Simulation summary

Formula  Space group  System  Theory  Remark  Result  experiment
amorphous HfO2 between TiN(001) electrodes with 5.2 more O per nm²  -  O atom (bonded to 5 Ti at 2.05 to 2.23 Å; 0.1 Å from the defect's centre; in the electrode's outer plane) at an N vacancy (in the electrode's outer plane) in a stack  r2SCAN ΔSCF  atoms' shifts narrowly missed their lab check; one small model of the interface; the stack has a lower, rebuilt form; atoms move off their sites; the oxide's binding energies are probably too high  O 1s binding energy relative to the Fermi level, calibrated to one measured line 530.81 eV  -
SiOCH model surface of methylated a-SiO₂ (2.8 Si-CH₃/nm², 1.4 OH/nm²)  -  (2,4-dimethylpentadienyl)(ethylcyclopentadienyl)ruthenium adsorbed, 1.45 nm² cell  transition-state theory on rev-vdW-DF2//r2SCAN+rVV10  not checked against measurements; one patch of a glass that a learned potential made; the slab may have a lower form  Arrhenius activation energy Ea,des for desorption of the intact molecule, T = 250 °C 0.70 eV; log10 of the rate constant for non-dissociative desorption in s⁻¹ at 150 °C 9.9; log10 of the rate constant for non-dissociative desorption in s⁻¹ at 250 °C 11.5; log10 of the rate constant for non-dissociative desorption in s⁻¹ at 350 °C 12.5  -
fragmentation of surface-bound Mo(HF)N into surface-bound MoN and HF on the (001) face of beta-Mo₂N terminated by molybdenum and nitrogen  -  -  r2SCAN+rVV10//rev-vdW-DF2  the same calculation in rev-vdW-DF2 missed its lab check  energy barrier for the surface reaction from the adsorbed initial state 0.34 eV  -
the gas-phase dissociation Ru(PF3)3 → Ru(PF3)2 + PF3  -  -  ωB97M-V//ωB97X-D3(BJ)  not checked against measurements; a ground state's spin is unsure  dissociation energy at 0 K 1.54 eV  -
vanadium silicide (VSi₂)  P6₂22  (10-11) surface plane, outer planes as cut: Si/VSi/V/VSi at depths of 0.0/0.5/1.1/1.7 Å  rev-vdW-DF2  not checked against measurements  E_vac − EF 4.77 eV  VSi2 (P6222): work function 3.2 eV (298 K)
Aurivillius-phase Ta₂Bi₂SrO₉  Cmc2₁  Zn_Ta  DD-RSH-CAM  this charge state isn't settled  shortest Zn–O separation, defect charge +3 1.93 angstrom; Δr(Zn) from the lattice site, q = +3 0.30 angstrom; shortest Zn–O separation, defect charge +2 1.95 angstrom; Δr(Zn) from the lattice site, q = +2 0.32 angstrom; shortest Zn–O separation, defect charge 0 1.92 angstrom; Δr(Zn) from the lattice site, q = 0 0.34 angstrom  -
gas-phase dissociative ionization e⁻ + SiMeI3 → SiI3 + CH3⁺ + 2 e⁻  -  -  ωB97M-V//ωB97X-D3(BJ)  not checked against measurements  thermochemical reaction threshold ΔE(0 K) 13.43 eV  -
amorphous InGaZnO_x (In/Ga/Zn molar ratio 3/1/1)  -  O atom (neighbours Ga at 1.88 Å (which has 4 O), In at 2.15 Å (3 O), In at 2.24 Å (5 O), In at 2.52 Å (6 O); 3.09 Å from the defect) at an O vacancy (charge +1; the missing O was bonded to 2 In and 1 Zn; nearest metals In at 1.5 Å, In at 2.5 Å, Zn at 2.7 Å, Ga at 3.2 Å and In at 3.5 Å)  r²SCAN  not checked against measurements; a learned potential made the glass; this form is never the stable one in HSE06  oxygen-17 isotropic hyperfine coupling (HFC) -47.5 MHz; oxygen-17 principal hyperfine parameter A of smallest magnitude -36.3 MHz; oxygen-17 principal hyperfine parameter A of intermediate magnitude -36.4 MHz; oxygen-17 principal hyperfine parameter A of largest magnitude -69.6 MHz  -